At the r2SCAN+rVV10//rev-vdW-DF2 level, the reaction Mo(CH2CHCHCH2)3* → Mo(CH2CHCHCH2)2(CH2CHCCH2)* + H* on Mo(110) precovered with 11.4 H per nm² (1.75 nm² cell) (remark: the same calculation in rev-vdW-DF2 missed its lab check on clean surfaces' barriers; the clean surface was searched harder than the layer) shows an E_TS(covered) − E_TS(clean), both relative to the gas phase of 3.28 eV.
At the RPBE//rev-vdW-DF2 level, the elementary step H2O* → OH* + H* on the Ru(0001) surface precovered by 1.9 chd nm⁻² (1.59 nm² cell, chd: 1,3-cyclohexadiene) (remark: the clean surface's cell may differ in width) shows an E_TS(covered) − E_TS(clean), both relative to the gas phase of -0.04 eV.